[DFT (r2SCAN)] La₅Ag₂Sn (I4/mcm): first-neighbor distance r(Ag–Ag) = 3.11 Å, closest La–Ag contact distance = 3.22 Å, closest La–Sn contact distance = 3.43 Å
[DFT (r2SCAN)] YSc₅Ga₆ (Immm): closest Sc–Ga contact distance = 2.86 Å, closest Y–Ga contact distance = 2.99 Å
[DFT (r2SCAN)] TaSb₂ (C2/m): first-neighbor distance r(Sb–Sb) = 2.80 Å, closest Ta–Sb contact distance = 2.85 Å
[DFT (r2SCAN)] Zr4AlGe7 (I-4m2): first-neighbor distance r(Ge–Ge) = 2.63 Å, closest Al–Ge contact distance = 2.69 Å, closest Zr–Ge contact distance = 2.74 Å
[r2SCAN+U] Mn₂UPuO₈ (Cmmm): closest Mn–O contact distance = 1.95 Å, closest Pu–O contact distance = 1.97 Å, closest U–O contact distance = 1.98 Å
[r2SCAN+rVV10] RbSrCdCl₅ (C2/c): closest Cd–Cl contact distance = 2.47 Å, closest Sr–Cl contact distance = 2.77 Å, closest Rb–Cl contact distance = 3.17 Å
[r2SCAN+rVV10] BeBr₂·H₂O (Cmc2₁): closest O–H contact distance = 1.02 Å, closest Be–O contact distance = 1.70 Å, closest Be–Br contact distance = 2.11 Å
[DFT (r2SCAN)] TlZnAsO₄ (P2₁): closest As–O contact distance = 1.69 Å, closest Zn–O contact distance = 1.93 Å, closest Tl–O contact distance = 2.69 Å